Calculated properties

Formula, Space group, Case, Functional, Remark, Surface energy per unit area [J/m²]
CaRu2C2, I4/mmm, "(100) surface, 3.8 Å film", r²SCAN, -, 1.4
Hf-Pt-Pd compound HfPt₃Pd₄, Immm, "(100) surface, 9.8 Å slab", HSE, doubtful: it includes the strain energy of another functional's geometry, 1.9
ordered Ta₀.₅Nb₀.₅C(101) slab, I4₁/amd, 8.0 Å slab, GGA-PBEsol, -, 2.6
Y-Sc-Ni compound YSc₂Ni₃, P4/mmm, "(110) surface, 6.8 Å slab", LDA, doubtful: it includes the strain energy of another functional's geometry, 1.5
Ge₃Se₄(010) slab, C2/m, 9.3 Å slab, r2SCAN+SOC, doubtful: it includes the strain energy of another functional's geometry, 0.3
GeInN₂Ti₄(112̄0) slab, P6̄m2, 6.0 Å slab, vdW-DF3-opt1, doubtful: it includes the strain energy of another functional's geometry, 2.1
Pd-Au-Sn-Bi compound PdAuSnBi, P3m1, "(112̄0) surface, 6.4 Å slab", SCAN+rVV10, doubtful: it includes the strain energy of another functional's geometry, 0.9
potassium monophosphide (KP), P2₁2₁2₁, "(100) surface, 6.0 Å slab", PBEsol+D3(BJ), doubtful: it includes the strain energy of another functional's geometry, 0.5
Tl₄InI₅ (thallium indium iodide), Immm, "(010) surface, 10.3 Å slab", HSE, -, 0.1
Ti-Ni-Zn compound TiNi₃Zn₂, P4/mmm, "(110) surface, 7.7 Å slab", r²SCAN, -, 1.8
Rb₂CdO₂ (rubidium cadmium oxide), Pbcn, "(001) surface, 6.3 Å slab", PBEsol+D3, doubtful: it includes the strain energy of another functional's geometry, 0.5
Ti-Pt-Zn compound Ti₅PtZn₂, I4/mmm, "(100) surface, 9.5 Å slab", HISS, doubtful: it includes the strain energy of another functional's geometry, 1.9
Y2PdGa, Fm-3m, "(110) surface, 12.4 Å film", optB88-vdW, doubtful: it includes the strain energy of another functional's geometry, 1.1
chromium tetraphosphide (CrP₄), C2/c, "(001) surface, 10.6 Å slab", GGA-PBEsol, -, 1.1
Al₂AsCuSe₂(100) slab, I4̄m2, 3.9 Å slab, r²SCAN, -, 0.5
TiVC (titanium vanadium carbide), I4₁md, "(110) surface, 8.5 Å slab", PET-OMat-S (machine-learned potential), -, 2.0